Zr$_{2}$SnPtSe$_{8}$ [P3m1], neutral O at an interstitial site (O$_\text{i}$), 36-atom cell, from the pure elements
functional: MACE-MPA-0 (machine-learned potential)
remark: doubtful: it includes the strain energy of another functional's geometry
formation energy E$_{f}$: -1.94 eV

MgLa$_{2}$Co$_{2}$ [Immm], (0 1 0)-oriented surface, 8.6 Å film
functional: hybrid DFT (HSE06)
electronic DOS in a window of about ±0.2 eV centered on the Fermi energy: 0.588 states/eV per atom

SnGe$_{5}$N$_{8}$ [I-4], neutral Ge vacancy (V$_\text{Ge}$) (site 2 of 2), 28-atom cell, from the pure elements
functional: MACE-MPA-0 (machine-learned potential)
formation energy E$_{f}$: 6.59 eV

CaB$_{2}$H$_{8}$ [P4$_{2}$/m], neutral Ca vacancy (V$_\text{Ca}$), 44-atom cell
functional: DFT (LDA)
computed largest energy gap near the Fermi level: 3.204 eV
computed energy of the lowest unoccupied state relative to the highest occupied state: 0.160 eV

KAgF$_{3}$ (potassium trifluoroargentate(II)) [Pnma]
functional: DFT (PBEsol)
ΔH$_{f}$: -1.84 eV per atom

Ti$_{4}$MoCo$_{3}$ [P4/mmm], (1 1 0)-oriented surface, 6.4 Å film
functional: r²SCAN+rVV10
electronic DOS in a window of about ±0.2 eV centered on the Fermi energy: 0.890 states/eV per atom

PrAgPb [P6$_{3}$mc]
functional: PBEsol+SOC
remark: not the ground state
electronic DOS in a window of about ±0.2 eV centered on the Fermi energy: 2.532 states/eV per atom
largest atomic spin magnetic moment: 1.986 μB
largest magnitude of the atomic orbital moment μ$_{L}$: 1.623 μB

Cs$_{4}$SrSn$_{3}$Se$_{9}$ [R3]
functional: DSH
computed largest energy gap near the Fermi level: 3.483 eV
computed energy of the lowest unoccupied state relative to the highest occupied state: 3.483 eV

ZrVTe$_{4}$ [P2/m], two-dimensional crystal, 2 layers
functional: rVV10
E$_{vac}$ − E$_{F}$: 5.14 eV

Ag$_{5}$Au$_{3}$ [Pmm2]
functional: DFT (LDA)
electronic DOS in a window of about ±0.4 eV centered on the Fermi energy: 0.279 states/eV per atom

CsAgTeS3 [P21/c], (001) surface, 8.2 Å film
functional: DFT (r2SCAN)
remark: doubtful: it includes the strain energy of another functional's geometry
surface energy per unit area: 0.20 J/m²

Cr2Rh3Pt4 [C2/m], (100) surface, 8.1 Å film
functional: TM
remark: not the ground state; doubtful
net magnetization: 0.41 μB per atom